When a sheet of ZrSn3S8 (-1.2% biaxial strain in its plane) is calculated with rSCAN, the electron effective mass m* is 0.35 m₀.
We ran DFT-PBEsol on monoclinic Si5GeN8 in Pm (-1.5% uniaxial strain along [100]) and found that its electron effective mass m* is 0.48 m₀.
We ran DFT (LDA) on delafossite copper indium oxide (+1% biaxial strain in the (10-10) plane) and found that its electron effective mass m* is 0.45 m₀.
When rhombohedral SnSi4C5 in R3m (-1% biaxial strain in the (10-10) plane) is calculated with GFN1-xTB (tight binding) (remark: doubtful), the electron effective mass m* is 0.46 m₀.